{"formula": "Ga₃AgK₂F₁₂", "sg": "R3̄m", "xc": "r2SCAN meta-GGA", "shortest Ga–F distance [Å]": 1.83, "shortest Ag–F distance [Å]": 2.52, "shortest K–F distance [Å]": 2.61}
{"formula": "Y4Au2Zn", "sg": "R-3m", "xc": "r2SCAN meta-GGA", "shortest Y–Au distance [Å]": 3.03, "shortest Y–Zn distance [Å]": 3.08}
{"formula": "C₆H₄BF₃O₂", "sg": "P2₁/c", "xc": "r²SCAN+rVV10", "shortest H–O distance [Å]": 0.97, "shortest C–H distance [Å]": 1.08, "shortest C–F distance [Å]": 1.34, "shortest B–O distance [Å]": 1.36, "shortest C–C distance [Å]": 1.38}
{"formula": "MgAg₃Rb₃Cl₈", "sg": "R3̄m", "xc": "r²SCAN+rVV10", "shortest Mg–Cl distance [Å]": 2.54, "shortest Ag–Cl distance [Å]": 2.74, "shortest Rb–Cl distance [Å]": 3.19}
{"formula": "Ta₂GdK₂RbO₈", "sg": "P3̄m1", "xc": "r2SCAN meta-GGA", "shortest Ta–O distance [Å]": 1.80, "shortest Gd–O distance [Å]": 2.29, "shortest K–O distance [Å]": 2.50, "shortest Rb–O distance [Å]": 3.09}
{"formula": "AlFeMnTi", "sg": "F4̄3m", "xc": "r2SCAN meta-GGA", "shortest Mn–Al distance [Å]": 2.61, "shortest Ti–Fe distance [Å]": 2.61}
{"formula": "Ti3VAl2", "sg": "Cmmm", "xc": "r2SCAN meta-GGA", "shortest Ti–V distance [Å]": 2.68, "shortest Ti–Al distance [Å]": 2.72}
{"formula": "PtFe₂Zr₅", "sg": "I4/mcm", "xc": "r2SCAN meta-GGA", "shortest Fe–Fe distance [Å]": 2.37, "shortest Zr–Fe distance [Å]": 2.71, "shortest Zr–Pt distance [Å]": 2.92}